{"formula": "a-Si-Sr-La-O (cation ratio Si:Sr:La = 71:19:10)", "xc": "r2SCAN+rVV10", "remark": "a learned potential made the glass", "κ_min (Cahill-Pohl, 300 K) [W/mK]": 0.88, "high-temperature k_min from the Cahill model [W/mK]": 0.98, "longitudinal sound velocity [km/s]": 4.90, "transverse sound speed cT [km/s]": 2.76}